Crystal  Theory  Shortest distance across the interface [angstrom]  Interface dipole Δ [eV]
actinium dihydride (110) on MgTe₂O₅(001)  r2SCAN+rVV10  0.97  -1.63
diiridium phosphide (111) on Fe₃Al₂Si₃(001)  r2SCAN+rVV10  2.21  0.59
P6422 TaSi2(10-10) on I41/a CaMoO4(112)  r2SCAN+rVV10  1.68  -0.13
titanium aluminide (110) on HgCdTe₂(001) [zincblende (100)]  r2SCAN+rVV10  2.72  -0.28